Formula & Symmetry & Method & Mean bond length at the Br site for 11-fold coordination [Å] & Mean bond length at the Cl site for 11-fold coordination [Å] \\
\hline
Rb$_{4}$H$_{2}$O$_{2}$BrCl & Pm & r2SCAN meta-GGA & 3.491 & 3.458 \\